gas-phase reaction Ir(allyl)(C2H4)2 + NH3 → Ir(NH2)(C2H4)2 + propene | transition-state theory on PBE0-D3(BJ) (remark: not checked against measurements; the saddle lies below the separated products; the barrier from the reactants' complex may be much higher) | log10(k′/s⁻¹), with k′ the pseudo-first-order rate constant at 100 Pa co-reactant and 200 °C -10.4 | log10(k′/s⁻¹), with k′ the pseudo-first-order rate constant at 100 Pa co-reactant and 300 °C -8.3 | log10(k′/s⁻¹), with k′ the pseudo-first-order rate constant at 100 Pa co-reactant and 400 °C -6.8
H$_2$PO$_4$⁻-mediated Al–N bond scission in the AlN model cluster Al(OH)$_2$(H$_2$O)-NHAl(OH)$_2$(H$_2$O) in water, 1 M etchant, 3 more waters treated explicitly, bond from the metal to the incoming group forms first | B3LYP-D4/C-PCM (remark: this method missed its lab check; the metal has fewer neighbors than in many solids, so may react far more easily than its film; the metal may hold too few waters; ωB97M-V's barriers on metals are below measured ones; forms with a further bridge, which can be much lower, were left out) | Gibbs free energy increase at 25 °C between the two points that define the ωB97M-V barrier 48.1 kJ/mol
gas-phase reaction ZnMe(OtBu) → ZnMe + OtBu | ωB97M(2)//PBE0-D3(BJ) (remark: not checked against measurements) | bond-breaking enthalpy at 298 K 383.5 kJ/mol
intermetallic Zr$_2$Be$_{17}$ (R$\bar{3}$m), r2SCAN lattice parameters and atomic positions | LAK | ρλ along the a axis at constant λ 18.6 ×10⁻¹⁶ Ω m² | c-axis ρ₀λ figure of merit in the constant-mean-free-path approximation 17.9 ×10⁻¹⁶ Ω m² | resistivity scaling figure of merit ρλ (constant-λ approximation, from orientation-averaged σ) 18.3 ×10⁻¹⁶ Ω m²
vacant O site in amorphous In–Ga–Zn oxide (In:Ga:Zn = 3:1:2), electron chemical potential at the CBM, ½O$_2$ as the reservoir | r2SCAN meta-GGA (remark: a learned potential made the glass; not checked against measurements; some of its traps are shallow in r2SCAN, and may ionise in a larger cell) | standard deviation of the site-dependent formation energy for the charge state q = 0 0.36 eV
amorphous Al$_2$O$_3$ with 7.2×10¹⁴ OH/cm², reaction [C5H5N]* + Mo(CO)6 → [C5H5N]Mo(CO)5* + CO at a full inhibitor layer of pyridine (bound by pyridine → pyridine*; 0.9 per nm²), 1.11 nm² slab cell, gas phase at 10 Pa | transition-state theory on rev-vdW-DF2//r²SCAN+rVV10 (remark: not checked against measurements; a product has no bond to the surface, and might desorb; from a constrained structure, not a true saddle; one patch of a glass that a learned potential made; other bonds change too; the slab has a lower form; with estimated vibrations) | log10(net TOF / s⁻¹) at 150 °C, without competing reactions -20.6 | log10(net TOF / s⁻¹) at 250 °C, without competing reactions -16.7 | log10(net TOF / s⁻¹) at 350 °C, without competing reactions -14.1
gaseous SrH, name: strontium monohydride | binary-encounter-Bethe (BEB) theory on Hartree-Fock orbitals with an ωB97M-V threshold (remark: not checked against measurements) | total electron ionization cross section at 8 eV 2.32 Å² | total electron ionization cross section at 10 eV 3.86 Å² | total electron ionization cross section at 12 eV 5.16 Å² | total electron ionization cross section at 15 eV 6.43 Å² | total electron ionization cross section at 20 eV 7.45 Å² | total electron ionization cross section at 30 eV 7.81 Å²
AlH2(iPr-amd) adsorbed on Co(0001), iPr-amd: N,N'-diisopropylacetamidinate | optB88-vdW//rev-vdW-DF2 (remark: the same calculation in rev-vdW-DF2 missed its lab check) | chemisorption or physisorption energy (negative if bound) -2.15 eV | E$_{form}$ using solid Al and CH$_4$, NH$_3$ and H$_2$ gases as references 3.79 eV
intermetallic NiAl (Pm$\bar{3}$m), Fe at the Ni position (FeNi) | PBEsol + defect scattering theory (remark: not checked against measurements; it's magnetic in only some functionals) | specific residual resistivity (dilute limit) 5.44 μΩ cm per at.%
bare TiN (100) substrate, C atom (bonded to H and 2 C, and to Ti of the surface; one of 2 alike) of intact adsorbed benzaldehyde, adsorbate coverage of 0.86 per nm² | r²SCAN ΔSCF on r²SCAN+rVV10 geometries (remark: not checked against measurements) | core-level C 1s binding-energy shift (relative to C bonded to H and 2 C in gaseous benzaldehyde, 1.39 and 1.39 Å from its heavy neighbours, after adding the adsorbate-free surface's work function) -3.90 eV | initial-state part of the C 1s shift (relative to C bonded to H and 2 C in gaseous benzaldehyde, 1.39 and 1.39 Å from its heavy neighbours, after adding the adsorbate-free surface's work function) -1.32 eV | final-state (screening) part of the C 1s shift (relative to C bonded to H and 2 C in gaseous benzaldehyde, 1.39 and 1.39 Å from its heavy neighbours, after adding the adsorbate-free surface's work function) -2.58 eV
fluorine substituting for oxygen in amorphous InGaZnO$_4$ generated with a cooling rate of 270 K/ps, average over sites | DD-PBE0 (remark: a learned potential made the glass; not checked against measurements; some of its traps are shallow in r2SCAN, and may ionise in a larger cell) | trap depth E$_c$ − E$_t$ (-/+) -0.20 eV
clean W(110) surface, reaction Mo(CO)6 → Mo(CO)5* + CO* at a full inhibitor layer of benzotriazole (bound by benzotriazole → C6H5N3*; 2.0 per nm²), 1.48 nm² slab cell, gas phase at 10 Pa | transition-state theory on rev-vdW-DF2//r²SCAN+rVV10 (remark: not checked against measurements; from a constrained structure, not a true saddle; with estimated vibrations) | log10 of the backward rate constant (s⁻¹) at 250 °C 5.3 | log10 of the site-normalised forward rate (s⁻¹) at 250 °C, reverse step neglected 4.1
TaCl$_5$ on a Ge(100)-(2×1) slab whose dimer atoms each carry one Cl, molecularly adsorbed at 0.78 per nm² | r²SCAN+rVV10 (remark: not checked against measurements) | E$_{slab}$+ads − E$_{slab}$ − E$_{ads}$,free -0.41 eV
gaseous AlClI⁻, singlet, anion of: chloroiodoaluminium | ωB97X-D3(BJ) | ω$_{harm}$ (mode 1 of 3, numbered by increasing wavenumber) 103 cm⁻¹ | ω$_{harm}$ (mode 2 of 3, numbered by increasing wavenumber) 247 cm⁻¹ | ω$_{harm}$ (mode 3 of 3, numbered by increasing wavenumber) 375 cm⁻¹
single Y atom on freestanding monolayer 1H-MoS$_2$ with one Mo and three adjacent S atoms removed from the upper face | r²SCAN+rVV10 (remark: not checked against measurements; assumes that the spin changes freely; leaving the opening costs more) | E$_a$ for penetration of the sheet from above, from the landing site 0.69 eV | bottom-to-top penetration barrier (E$_b$) from the as-landed adsorbed state 0.52 eV
single In interstitial in low-density amorphous SiO$_2$, q = +2, E$_F$ = E$_g$/2 above the VBM, average of the lowest-energy sites of all cells | DD-PBE0 on r²SCAN geometries (remark: not checked against measurements; the glass is a bond-switching model) | solution energy relative to a free In atom 0.56 eV
a free-standing (-201) film of 6 cation layers cut from β (C2/m) Ga2O3, indexed on a 12.2 × 3.0 × 5.8 Å cell, 2×1 cell, with 2 HF taken up on each face per 45 Å² cell | r²SCAN+rVV10 (remark: not checked against measurements) | average nearest-neighbour bond length in cation plane 1 counted inwards from the surface (mean of upper and lower faces) 1.961 angstrom | average nearest-neighbour bond length in cation plane 2 counted inwards from the surface (mean of upper and lower faces) 1.916 angstrom | average nearest-neighbour bond length in cation plane 3 counted inwards from the surface (mean of upper and lower faces) 1.933 angstrom
bare InP(110), Xe atom (no bond to the surface) of reacted XeF2 (split into Xe (with no bond to the surface), F (on P) and F (on In)), coverage 0.68 per nm² | PBEsol ΔSCF on r²SCAN+rVV10 geometries (remark: its lab check passed, but had no case like this; other products may be lower) | Xe 3d5/2 core ionization energy (relative to the vacuum level of the surface with no adsorbate, calibrated using one experimental peak) 675.24 eV
amorphous 2:2:1 indium-gallium-zinc oxide, O atom (bonded to 3 In at 2.07 to 2.10 Å), quenched sample no. 4, free of defects | LAK on r²SCAN geometries (remark: such values missed their lab check; a learned potential made the glass) | C_Q (e²qQ/h) of ¹⁷O 3.23 MHz
the gas-phase reaction [Y(SiMe3)3]2 → 2 Y(SiMe3)3 | r²SCAN-D4//PBE0-D3(BJ) (remark: not checked against measurements) | dissociation enthalpy at 298 K 376.6 kJ/mol
monoclinic HfO$_2$, Mg at the Hf position next to N at the O position (MgHf–NO), charge +2, at a 3-fold site of O, C1 symmetry, local vibrational mode: the highest of 2, mainly a stretch of O-N | r2SCAN meta-GGA (remark: its lab check passed, but had no case like this) | ν$_{harm}$ 1178 cm⁻¹ | localised-mode wavenumber in the harmonic approximation for ¹⁵N rather than ¹⁴N on the defect's N site 1157 cm⁻¹ | ω$_{harm}$ (¹⁶O→¹⁸O, one O at 1.32 Å from defect N) 1153 cm⁻¹
amorphous SiOCN with 11 at.% H (Si$_{40}$O$_{40}$N$_{18}$C$_{10}$H$_{14}$ model), one NO molecule, static, min.-energy site, 1 cell, d(center–nearest atom) = 2.69 Å in pristine glass, min. contact d(N···H) = 2.44 Å | r²SCAN+rVV10 (remark: the glass is a bond-switching model; the search can miss sites where the gas takes an electron or reacts) | atoms-in-molecules (AIM) net molecular charge -0.03 e | ratio of the molecule's spin magnetic moment to its gas-phase value 0.99 | molecular bond length 1.164 angstrom | maximum host-atom displacement 0.05 angstrom | E$_{strain}$ (glass) 0.00 eV
gas-phase dissociation Si(nPr)Cl3⁺ → Si(nPr)Cl2⁺ + Cl | ωB97M-V//ωB97X-D3(BJ) (remark: not checked against measurements) | E$_{diss}$ at 0 K 1.71 eV
dissociative electron attachment to gas-phase YCl$_3$(NH$_3$) yielding Cl⁻ and YCl$_2$(NH$_3$) | PBE0-D3(BJ)//ωB97X-D3(BJ) (remark: not checked against measurements) | minimum energy thermochemically required for the reaction at 0 K 2.08 eV